DFT results

TiRhSi (space group Pnma) (r2SCAN structure, axes b < a < c) was studied in HSE06 hybrid DFT, where its mean Fermi velocity vF equals 2.88 ×10⁵ m/s. B2 LuMg (space group Pm-3m) (r2SCAN structure) was studied in LAK, where its mean Fermi velocity vF equals 6.09 ×10⁵ m/s. Within LAK, YAg2In (space group Fm-3m) (r2SCAN structure) is found to have a mean Fermi velocity vF of 7.83 ×10⁵ m/s. pyrite CuS₂ (r2SCAN structure) was studied in HSE06 hybrid DFT, where its mean Fermi velocity vF equals 6.22 ×10⁵ m/s. Within LAK, Hf₂InC MAX phase (r2SCAN structure) is found to have a mean Fermi velocity vF of 7.68 ×10⁵ m/s. TiPdGe (space group P-62m) (r2SCAN structure) was studied in r2SCAN meta-GGA, where its mean Fermi velocity vF equals 2.44 ×10⁵ m/s. Ca₅Ge₃ (space group I4/mcm) (r2SCAN structure) was studied in r2SCAN meta-GGA (remark: the structure isn't fully relaxed; its Fermi surface is small, so slight doping could change this greatly), where its mean Fermi velocity vF equals 2.35 ×10⁵ m/s. Within LAK, LaSn₂ (space group Cmmm) (r2SCAN structure, axes a < c < b) is found to have a mean Fermi velocity vF of 7.02 ×10⁵ m/s.